RuAl (CsCl prototype), Σ3 (112)[1-10] symmetric tilt grain boundary, Ta on Al site, areal solute density 1/0.87 nm⁻² by r2SCAN (remark: not checked against measurements; the host has moments that may be an artifact) → Rice-Wang change in the work of separation per solute atom (negative if embrittling) (solute left where the cleavage finds it) 0.89 eV, change in the work of separation per area (solute left where the cleavage finds it) 0.16 J/m², free-surface segregation energy from a substitutional site in bulk RuAl (negative if bound) (solute left where the cleavage finds it) 0.76 eV
hydroxylated monoclinic HfO2(-111), with 2.3 terminal OH and 2.3 bridging OH per nm², reaction O-Hf(NMe2)3* → O-Hf(NMe2)(NMeCH2)* + HNMe2 (hydrogen transfer between ligands; following O-H* + Hf(NMe2)4 → O-Hf(NMe2)3* + HNMe2; the grafted Hf is bonded to two O of the surface), 1.31 nm² cell by ωB97M-V//r²SCAN+rVV10 (remark: not checked against measurements) → activation barrier 1.80 eV, reverse barrier (from the adsorbed products) 0.73 eV, overall barrier (largest rise from any state to a later one, desorption included) 2.40 eV
monoclinic HfO2(001) sandwiched between TiN(111) electrodes, O atom (bonded to 3 Hf at 2.00 to 2.14 Å; 3.1 Å into the monoclinic HfO2(001) from the electrode's outer plane) in a stack by LAK ΔSCF on r²SCAN geometries (remark: atoms' shifts narrowly missed their lab check; one small model of the interface; the shift's zero is unsure by a few tenths of an eV) → core-level O 1s binding-energy shift (relative to the mean line 3 to 5.5 Å from the metal in the monoclinic HfO2(001)) -0.56 eV
hexagonal gallium mononitride, cobalt in an interstitial position (Co_i), charge +2, spin 3/2, about C3v symmetry, nucleus: N with 4 Ga at 2.00 to 2.09 Å and 1 Co at 2.04 Å, 2.04 Å from the atom with the most spin, mean of 3 alike by r²SCAN on HSE06 geometries (remark: in a test radical the isotropic part was over 25% off the all-electron value) → isotropic ¹⁴N hyperfine coupling a 7.76 MHz, axial ¹⁴N hyperfine coupling b (A∥ = a + 2b) 1.04 MHz
rutile-phase TiO2 containing 1 Mg in place of Ti and 1 vacant O site per 8 formula units, most stable configuration found, (101)-oriented film coherently strained on MoO2, P1 symmetry, axes of the ideal rutile cell, monodomain, 0 K, fixed strain by r²SCAN+rVV10 with PBEsol's Born charges and ε∞ (remark: this method missed its lab check; for one orientation of the dopants; the cell is polar, so this may be a frozen ferroelectric's response; undoped rutile TiO2 comes out much too soft) → permittivity between fields of ±1 MV/cm (normal to the film) 82.4, polarization induced by 1 MV/cm (normal to the film, in the stiffer sense) 5.89 μC/cm², energy density stored at 1 MV/cm (normal to the film, in the stiffer sense) 2.80 J/cm³
cyclic C(CHCH3)CHCHCHCH adsorbed on the Rh(211) surface by optB88-vdW//rev-vdW-DF2 (remark: the same calculation in rev-vdW-DF2 missed its lab check) → adsorption energy (negative if bound) -3.56 eV, formation energy (against CH4(g) and H2(g)) 4.66 eV
NiSi2 [Fm-3m], free-standing 1.55 nm thick (111) film, 15 atomic layers, both faces Si-terminated and cut 0.78 Å above the next Ni layer, 300 K, current along [1-21] by r2SCAN (remark: not checked against measurements) → ballistic conductance per width (Fermi level shifted by -0.2 eV) 7.32 G₀/nm, ballistic conductance per width (Fermi level shifted by -0.1 eV) 8.16 G₀/nm, ballistic conductance per width (Fermi level shifted by +0.1 eV) 10.7 G₀/nm, ballistic conductance per width (Fermi level shifted by +0.2 eV) 10.1 G₀/nm
surface reaction CH3C(C)CHC(CH3)CHO(ads) + O(ads) → CH3C(C)CC(CH3)CHO(ads) + OH(ads) on Ru(10-11) by rev-vdW-DF2 → C-H distance in the transition state (breaking bond) 1.45 Å, H-O distance in the transition state (forming bond) 1.18 Å, magnitude of the transition state's imaginary frequency (rigid slab) 1250 cm-1, net Bader charge on the adsorbate in the transition state -1.71 e, zero-point correction to the forward barrier -0.15 eV
amorphous ZrO2 on an amorphous Al2O3 substrate, O vacancy (charge 0; 3.1 Å into the amorphous Al2O3 from the interface; nearest its centre are Al at 1.4 Å, Al at 1.6 Å and O at 2.4 Å) in a stack by PBEsol on HSE06 geometries (remark: atoms' shifts narrowly missed their lab check; one small model of the interface; includes a wider rearrangement of the stack) → initial-state Al 2p binding-energy shift caused by the defect (one atom 1.4 Å from the defect's centre) -0.21 eV, initial-state Al 2p binding-energy shift caused by the defect (one atom 1.6 Å from the defect's centre) 0.00 eV, initial-state O 1s binding-energy shift caused by the defect (one atom 2.4 Å from the defect's centre) 0.22 eV, initial-state O 1s binding-energy shift caused by the defect (mean over 2 atoms 2.5 Å from the defect's centre) 0.14 eV, initial-state Al 2p binding-energy shift caused by the defect (one atom 2.5 Å from the defect's centre) 0.59 eV, initial-state O 1s binding-energy shift caused by the defect (one atom 2.6 Å from the defect's centre, the lower in value of 2 sorts there) -0.05 eV
TiAl [P4/mmm], H trapped at a vacancy of Al, H next to 4 Ti, including the vacancy's formation, H taken from H2 gas, removed Al referred to the pure element by r²SCAN+rVV10 on rescaled r²SCAN geometries (remark: not checked against measurements; run without spin, though r2SCAN would give the crystal moments) → solution energy (without zero-point energy) 2.29 eV, solution energy (with zero-point energy from r2SCAN) 2.33 eV
La on Si's site in a stack of amorphous SiO2 between Mo(110) electrodes with 1.8 more O per nm², 4-fold O-coordinated site in a-SiO2, 3.9 Å from the electrode's outermost plane at interface 1, 8.9×10¹³ cm⁻² by r2SCAN (remark: one site in one model; the defect moves or rebonds away from this site; includes a wider rearrangement of the stack; not checked against measurements) → formation energy at the electrode's Fermi level (against double hcp La and Si) -4.24 eV
H-covered Si0.5Ge0.5(100) surface (2×1, 1 H on each dimer atom), etch step (*Ge)2(*SiH)GeH + Cl(g) → (*Ge)2(*SiH)Ge• + HCl(g) (Cl• taking H), A_cell = 1.22 nm² by HSE06-D3(BJ)//r²SCAN+rVV10 (remark: not checked against measurements; one random arrangement of the alloy; without the halogen atom's spin-orbit coupling) → reaction energy (from the separated reactants to the separated products) -1.41 eV, reaction energy (from the separated reactants to the adsorbed products, before desorption) -1.67 eV
8-formula-unit anatase TiO2 cell containing 2 Bi_Ti and 1 oxygen vacancy (V_O), lowest-energy configuration found, relaxed to zero stress, space group P-1, parent anatase axes with a ≤ b by LDA (remark: not checked against measurements; the anatase cell is probably only metastable) → lattice constant a 3.709 Å, lattice constant b 3.821 Å, lattice constant c 10.369 Å, volume per formula unit 36.62 Å³, largest deviation of a cell angle from 90° 4.5 degrees
bare (101)-oriented anatase TiO2 substrate, ordered monolayer of the thiol C2H6S (R-SH → RS* + H*, R = ethyl, H* on a surface anion), 5.17 molecules/nm², 2 per cell by optB88-vdW on rev-vdW-DF2 geometries (remark: this kind of calculation missed its lab check; such changes were mostly too negative; protons moved, so the layer isn't quite the equation's product) → change in work function on coating (the step in the vacuum level, with no band bending) -1.38 eV
titanium(III) nitride [Fm-3m, no. 225], vacancies created by randomly removing Ti atoms, 5.8 defects per 100 lattice sites, i.e. 12% of the Ti sublattice by PBEsol → typical distance from Ti to the nearest Ti 2.88 Å, typical distance from Ti to the nearest N 2.02 Å, typical distance from N to the nearest N 2.88 Å
gas-phase dissociative ionization e⁻ + WCl5(OEt) → WCl4(OEt)⁺ + Cl + 2 e⁻ by r²SCAN-D4//ωB97X-D3(BJ) (remark: not checked against measurements) → thermochemical threshold energy at 0 K 10.28 eV
gaseous AlBr3(thf), name: tribromo(tetrahydrofuran)aluminium by binary-encounter-Bethe (BEB) theory on Hartree-Fock orbitals with an ωB97M-V threshold (remark: not checked against measurements) → total electron-impact ionization cross section at 70 eV 24.7 Å², total electron-impact ionization cross section at 100 eV 23.6 Å², total electron-impact ionization cross section at 200 eV 18.3 Å², total electron-impact ionization cross section at 500 eV 10.5 Å², total electron-impact ionization cross section at 1000 eV 6.32 Å²
native cobalt oxide, modelled as wurtzite CoO(0001) with 5.7 bridging OH/nm², reaction O-H* + HfCl4 → O-HfCl3* + HCl at a full inhibitor layer of aniline (bound by aniline + OH* → C6H6N* + H2O; 3.6 per nm²), in-plane cell area 1.40 nm² by rev-vdW-DF2//r²SCAN+rVV10 (remark: not checked against measurements; a higher saddle may lie on the way; from a constrained structure, not a true saddle; this method nearly closes the oxide's gap) → transition-state energy (relative to the separated reactants) -1.35 eV, activation barrier (from the adsorbed state) 0.96 eV, shift of the transition-state energy by the inhibitor (inhibited less uninhibited surface, each at its best site) 0.71 eV
amorphous In-Ga-Zn oxide (In:Ga:Zn = 3:2:1), O atom (bonded to 2 Ga and 2 Zn; 3.43 Å from the defect) at interstitial H (charge -1; as H on metal; nearest metals In at 1.7 Å, Zn at 2.8 Å, In at 3.1 Å, Ga at 3.2 Å and Ga at 3.2 Å) by HSE06 on r²SCAN geometries (remark: such values missed their lab check; a learned potential made the glass; usually not the lowest form at this charge) → quadrupole coupling C_Q of ¹⁷O -3.41 MHz
an extra Ga atom in amorphous SiO2 of ordinary density, built by bond switching, charge +3, Fermi level at mid-gap, mean over cells' lowest sites by DD-PBE0 on r²SCAN geometries (remark: not checked against measurements; the glass is a bond-switching model) → solution energy (against a free Ga atom) 2.40 eV
CHCHO* dissociation to C2H2* + O* at the (321) surface of molybdenum by rev-vdW-DF2 (remark: not checked against measurements) → reaction energy (each species adsorbed separately) -1.83 eV
half-Heusler ZrNiBi, r²SCAN geometry by r²SCAN + Boltzmann transport with a constant mean free path (remark: this method missed its lab check) → apparent carrier density from the size of the mean Hall coefficient at 295 K 2.70 ×10²² cm⁻³, Hall mobility at 295 K per nm of mean free path 1.79 cm²/(V s)
gaseous ZrHCl3⁻, doublet, anion of: trichlorohydridozirconium by ωB97X-D3(BJ) → largest Cl-Zr-H angle 123 degrees
gaseous SiHMeCl⁻, singlet, anion of: chlorohydrido(methyl)silicon by ωB97X-D3(BJ) → Hirshfeld charge on the Si atom -0.20 e, Hirshfeld charge on the lone H on the central Si -0.15 e, Hirshfeld charge on the methyl ligand -0.27 e, Hirshfeld charge on the Cl atom -0.37 e
polar Pca2₁ phase of Hf0.5Zr0.5O2 with 6.25 cat.% Gd and compensating vacancies on 1.56% of O sites, (111)-oriented film at +1% biaxial strain, single Hf15Zr15Gd2O63 special quasirandom structure, lowest unconstrained polarization-switching path found for 32 formula units by HSE06 on r²SCAN+rVV10 geometries (remark: 4f levels left out) → calculated band gap (at the transition state) 5.3 eV
the gas-phase ion-pair formation e⁻ + InCl(NH2)2 → InCl(NH2)⁺ + NH2⁻ + e⁻ by CCSD(T)//ωB97X-D3(BJ) (remark: not checked against measurements) → thermochemical threshold energy at 0 K 9.76 eV
V [Im-3m], interstitial N, under 1 bar each of NH3 and H2, if no compound forms by RPBE on rescaled r²SCAN geometries (remark: the same calculation in r2SCAN missed its lab check on heats of solution; run without spin, though r2SCAN would give the crystal moments; beyond the dilute limit, so only a formal value) → log10 of the solubility in N atoms per host atom (100 °C) 27.8, log10 of the solubility in N atoms per host atom (400 °C) 16.1, log10 of the solubility in N atoms per host atom (800 °C) 10.9
the gas-phase abstraction Nb((CH3)3CN)(N(CH3)2)3 + H → Nb((CH3)3CN)(CH3NCH2)(N(CH3)2)2 + H2 by transition-state theory with Eckart tunneling on PW6B95-D3(BJ)//ωB97X-D3(BJ) (remark: not checked against measurements) → log10 of the rate constant in cm³ molecule⁻¹ s⁻¹ (100 °C, high-pressure limit) -11.0, log10 of the rate constant in cm³ molecule⁻¹ s⁻¹ (200 °C, high-pressure limit) -10.8, log10 of the rate constant in cm³ molecule⁻¹ s⁻¹ (300 °C, high-pressure limit) -10.7, log10 of the rate constant in cm³ molecule⁻¹ s⁻¹ (400 °C, high-pressure limit) -10.6
CuAu-ordered GaAlAs2 [P-4m2, no. 115], boron-for-arsenic substitution (BAs), atomically ordered alloy by r²SCAN with HSE06 band edges (remark: a further charge may be stable) → highest stable charge 0.00 e, lowest stable charge -2 e
thermal ALD of CuAl2 on Al-terminated θ-CuAl2(001) from Cu(dmap)2, then Al(CH3)2Cl, then H2, doses: 10 Pa for 2 s then 100 Pa for 10 s then 100 Pa for 10 s, with 5 s purges, dmap: 1-dimethylamino-2-propoxide by a mean-field microkinetic model on rev-vdW-DF2 (worse than guessing on published processes) (remark: this model missed its lab check; the precursor already loosens a ligand as it lands; the model has no sink for the precursor's carbon, so any that stays limits growth; saturation is unsure, as dense layers rebuild the surface; self-limited growth, off the film's composition, with solid Al2O3 favoured; the amount may depend on the film's assumed reach) → net Al growth per cycle (300 °C) 0.86 atoms/nm², net Cu growth per cycle (300 °C) 1.9 atoms/nm²
am-InGaZnO4, Zn atom (bonded to 4 O; 3.98 Å from the defect) at an O vacancy holding one H (charge +1; as H on metal; the missing O was bonded to 1 In, 1 Ga and 2 Zn; nearest metals Ga at 2.0 Å, Zn at 2.2 Å, Zn at 2.4 Å, In at 3.0 Å and Ga at 3.1 Å) by r2SCAN (remark: not checked against measurements; a learned potential made the glass; without the cell's charged background, about 0.2 eV higher per unit of positive charge; with the core hole its sign may differ) → initial-state Zn 1s binding-energy shift (relative to its element's mean in the defect-free film) -0.13 eV, initial-state Zn 1s binding-energy shift (relative to the same atom without the defect) -0.43 eV
bare Cu(111), reaction [C6H13S]* + Hf(NMe2)4 → NMe2* + [C6H13S]Hf(NMe2)3 (Hf(NMe2)4 = tetrakis(dimethylamido)hafnium) at a full inhibitor layer of hexanethiol (bound by HexSH → C6H13S* + ½ H2; 6.1 per nm²), 1.48 nm² cell, gas at 10 Pa by transition-state theory on optB88-vdW//r²SCAN+rVV10 (remark: not checked against measurements; a surface atom is drawn up, over an unknown barrier; an inhibitor lifts off the surface, over an unknown barrier; from a constrained structure, not a true saddle; the final products' energy is unknown; with estimated vibrations) → log10 of the net rate per site in s⁻¹, ignoring competing reactions (150 °C) -37.5, log10 of the net rate per site in s⁻¹, ignoring competing reactions (250 °C) -31.4, log10 of the net rate per site in s⁻¹, ignoring competing reactions (350 °C) -27.2